At the B2GP-PLYP-D3(BJ)//ωB97X-D3(BJ) level, the gas-phase dissociative ionization e⁻ + WF5(OtBu) → WF4(OtBu) + F⁺ + 2 e⁻ (remark: not checked against measurements) shows a thermochemical threshold energy at 0 K of 22.50 eV.
At the B2GP-PLYP-D3(BJ)//ωB97X-D3(BJ) level, the gas-phase dissociative electron attachment e⁻ + CF3SF5 → SF4CF3⁻ + F (parent molecule: trifluoromethylsulfur pentafluoride) (remark: not checked against measurements) shows a thermochemical threshold energy at 0 K of -0.01 eV.
According to CCSD(T)//ωB97X-D3(BJ), ion-pair production in the gas phase (e + ReCl4 → ReCl3⁺ + Cl⁻ + e) (remark: not checked against measurements) has a thermochemical threshold energy at 0 K of 7.91 eV.
At the r2SCAN-D4//ωB97X-D3(BJ) level, the gas-phase dissociative ionization e⁻ + RhCp(CO)(PH3) → RhCp(CO)⁺ + PH3 + 2 e⁻ (remark: not checked against measurements) shows a thermochemical threshold energy at 0 K of 8.95 eV.
According to ωB97M-V//ωB97X-D3(BJ), the gas-phase dissociative electron attachment e⁻ + styrene → Ph⁻ + C2H3 (remark: not checked against measurements) has a thermochemical threshold energy at 0 K of 3.82 eV.
According to PBE0-D3(BJ)//ωB97X-D3(BJ), the gas-phase dissociative ionization e⁻ + EtCOMe → CH3CO + C2H5⁺ + 2 e⁻ (parent molecule: 2-butanone) has a thermochemical threshold energy at 0 K of 11.59 eV.
At the ωB97M-V//ωB97X-D3(BJ) level, the gas-phase ion-pair formation e⁻ + BCl2(OEt) → BCl(OEt)⁺ + Cl⁻ + e⁻ (remark: not checked against measurements) shows a thermochemical threshold energy at 0 K of 7.92 eV.
According to B2GP-PLYP-D3(BJ)//ωB97X-D3(BJ), the gas-phase dissociative electron attachment e⁻ + Nb(NEt2)2 → Nb(NEt2) + NEt2⁻ (remark: not checked against measurements) has a thermochemical threshold energy at 0 K of 3.17 eV.
At the r2SCAN-D4//ωB97X-D3(BJ) level, the O-loss channel forming MoCl⁻ in DEA to gaseous MoOCl (remark: not checked against measurements; a ground state's spin is unsure) shows a thermochemical threshold energy at 0 K of 5.11 eV.
According to r2SCAN-D4//ωB97X-D3(BJ), the gas-phase ion-pair formation e⁻ + Ru(C4H6) → Ru⁻ + 1,3-C4H6⁺ + e⁻ (ligand: butadiene) (remark: not checked against measurements; an atom's spin-orbit lowering may be too small) has a thermochemical threshold energy at 0 K of 10.22 eV.
At the PBE0-D3(BJ)//ωB97X-D3(BJ) level, the gas-phase DEA pathway of ZrCl3(NH2) with ZrCl3⁻ as the ionic fragment and NH2 as the neutral fragment (remark: not checked against measurements; a ground state's spin is unsure) shows a thermochemical threshold energy at 0 K of 2.87 eV.
At the CCSD(T)//ωB97X-D3(BJ) level, the gas-phase ion-pair formation e⁻ + RhMe2 → RhMe⁺ + CH3⁻ + e⁻ (remark: not checked against measurements; spin-contaminated) shows a thermochemical threshold energy at 0 K of 10.22 eV.